Simulation summary

At the r2SCAN+rVV10 on rescaled PBEsol geometries level, adsorbed H* on the (111) facet of cobalt metal (Co) (Fm-3m) (unreconstructed stepped (332) surface, 11.3 Å wide terraces, close-packed B steps with triangular microfacets, H adsorbed in fcc hollows at the terrace center every 7.3 Å parallel to the step, each bound to 3 terrace Co) (remark: not checked against measurements) shows an E − E(most stable terrace site) of 0.04 eV.
According to r2SCAN+rVV10 on rescaled PBEsol geometries, adsorbed F* on the (110) facet of nickel monoaluminide (NiAl) (Pm-3m) (surface: vicinal (5 4 -1), unreconstructed, step direction: [1-11], terrace width: 10.5 Å, coverage: 1 F per 9.9 Å of step, site: terrace center, Al neighbors: 2 (terrace)) (remark: not checked against measurements) has an E − E(most stable terrace site) of 0.00 eV.